Simulation summary

Within r2SCAN+D3(BJ), Zn2SnGeS6 (R3) is found to have a hole eff. mass (directional harmonic avg.) of 0.506 m_e and an energy of mixing ΔE_mix (reference states: ZnGeS3 and ZnSnS3, both in space group R-3) of 6.880 meV per atom.

Within rVV10, monoclinic ReMoTaSe6 (Cm) is found to have a hole eff. mass (directional harmonic avg.) of 1.220 m_e, a Voigt–Reuss–Hill shear modulus of 29.73 GPa, a VRH-averaged elastic modulus E of 74.23 GPa and a Poisson's ratio νH in the Hill approximation of 0.248.

An ultrathin sheet of hexagonal BiTeCl (P63mc) (1 layer) was studied in PBEsol, where its hole eff. mass (directional harmonic avg.) equals 1.276 m_e.

Within EV93, Al4AsSb3 (P3m1) is found to have a hole eff. mass (directional harmonic avg.) of 0.257 m_e.

Within r2SCAN+D3(BJ), an ultrathin sheet of trigonal Sc2S3 (P-3m1) (2 layers) is found to have a hole eff. mass (directional harmonic avg.) of 1.123 m_e.

Within vdW-DF, BaLaNO (R3m) is found to have a hole eff. mass (directional harmonic avg.) of 1.119 m_e.

An ultrathin sheet of monoclinic Ga4In2Te5Se (Cm) (1 layer) was studied in rVV10, where its hole eff. mass (directional harmonic avg.) equals 0.339 m_e.

Within PBEsol, monoclinic RhCoAs2P2 (Pc) is found to have a hole eff. mass (directional harmonic avg.) of 0.293 m_e, a median of the energy distribution of optical transitions of 2.635 eV and an energy of mixing ΔE_mix (reference states: RhAsP and CoAsP, both in space group P21/c) of 22.47 meV per atom.

orthorhombic Cd3PbSSe3 (Pmm2) was studied in r2SCAN, where its hole eff. mass (directional harmonic avg.) equals 0.861 m_e.

Within r2SCAN+SOC, monoclinic ZnTlCl3 (C2/m) (remark: doubtful) is found to have a hole eff. mass (directional harmonic avg.) of 1.598 m_e.

Within HSE06+D3, orthorhombic NaCN4H3O (Pmma) (remark: doubtful) is found to have a hole eff. mass (directional harmonic avg.) of 1.686 m_e.

K2PdCd2Cl8 (C2/m) was studied in r2SCAN (remark: doubtful), where its hole eff. mass (directional harmonic avg.) equals 4.131 m_e.

RbBr2Cl (Cm) was studied in mTASK (remark: doubtful), where its hole eff. mass (directional harmonic avg.) equals 2.510 m_e.

tetragonal BaGeP2 (I-42d) was studied in PBEsol, where its hole eff. mass (directional harmonic avg.) equals 0.342 m_e, its Voigt–Reuss–Hill shear modulus equals 23.63 GPa, its VRH-averaged elastic modulus E equals 61.37 GPa, its c11 equals 110.7 GPa and its c12 equals 55.47 GPa.

Within r2SCAN+rVV10, trigonal PtPdMnO6 (P312) is found to have a hole eff. mass (directional harmonic avg.) of 2.771 m_e, a Voigt–Reuss–Hill shear modulus of 54.14 GPa, a VRH-averaged elastic modulus E of 134.2 GPa, a maximum local spin moment of 2.915 Bohr magnetons, an energy of mixing ΔE_mix (reference states: MnPd2O6 and MnPt2O6, both in space group P-31m) of -4.148 meV per atom and a Poisson's ratio νH in the Hill approximation of 0.239.

Within LDA, monoclinic Bi2KRbO4 (C2) is found to have a hole eff. mass (directional harmonic avg.) of 1.560 m_e.